| Formula | Space group | Case | Theory | Remark | Result |
|---|---|---|---|---|---|
| Zn$_{2}$Pb$_{2}$Bi$_{3}$As | C2, no. 5 | - | PET-OMAD-S (machine-learned potential) | - | bulk modulus 38 GPa |
| Rb3KN4F2 | Cm | - | PET-MAD-S 1.6 (machine-learned potential) | - | shear modulus (Hill average) 11.17 GPa; Young's modulus (Hill average) 28.86 GPa; highest zone-centre vibration of the computed cell 1946 cm⁻¹; energy of mixing from K2N2F and Rb2N2F in the C2/m structure 3.09 meV/atom; Poisson's ratio (Hill average) 0.292; longitudinal speed of sound in a polycrystal 3.485 km/s |
| LiCuHfBr$_{6}$ | R3, no. 146 | under +0.75% shear between [1$\bar{1}$00] and [0001] | rVV10 | - | lowest optical phonon at the zone centre (negative if imaginary) 47.97 cm⁻¹ |
| Cu2CdSnSSe3 | Cm | +3% uniaxial strain along [010], other dimensions held | r2SCAN | - | lowest optical phonon at the zone centre (negative if imaginary) 52.21 cm⁻¹ |
| LiAu2Sn | Fm-3m | - | r2SCAN | - | volume 18.1 Å³ per atom |
| SrCa$_{3}$Cl$_{4}$Br$_{4}$ | Cm, no. 8 | - | r2SCAN | - | density 3.135 g/cm³; mean distance to the nearest neighbour 2.854 Å; lattice constant a 11.46 Å; lattice constant b 8.835 Å; lattice constant c 7.806 Å; β of the conventional cell 116.2 ° |
| Ga$_{4}$P$_{3}$N | P6$_{3}$mc, no. 186 | - | PBEsol | - | volume 17.6 Å³ per atom |
| YRuIn$_{5}$ | P4/mmm, no. 123 | - | PET-MAD-S 1.6 (machine-learned potential) | - | lowest optical phonon at the zone centre (negative if imaginary) 65.00 cm⁻¹ |
| FeCoSn$_{4}$ | I422, no. 97 | - | r2SCAN | doubtful | volume 19.0 Å³ per atom |
| YAl$_{2}$B$_{2}$N$_{5}$ | Imm2, no. 44 | - | LDA | doubtful: it includes the strain energy of another functional's geometry | energy of formation -1.19 eV per atom |
| Ti2TaRe3 | P3m1 | - | LDA | - | density of states within about 0.2 eV of the Fermi level 0.648 states/eV per atom |
| LaZnPO | R$\bar{3}$m, no. 166 | - | r2SCAN | - | lattice constant a 4.029 Å; lattice constant c 31.55 Å; density 5.643 g/cm³; mean distance to the nearest neighbour 2.420 Å |